Sn–O bond cleavage in Sn(OH)-OSnOH (a cluster model of SnO) by OH⁻ in aqueous solution, explicit solvation by 3 extra waters, 1 molar etchant, hydrolytic mechanism | PBE0-D3(BJ)/SMD//B3LYP-D4 (remark: this method missed its lab check; no saddle was found, so a constrained structure stands in for it; includes the metal's uptake of water; the metal may hold too few waters; forms with a further bridge, which can be much lower, were left out) | ΔG‡ (Sn–O cleavage, 25 °C, vs. separated reactants) -62.7 kJ/mol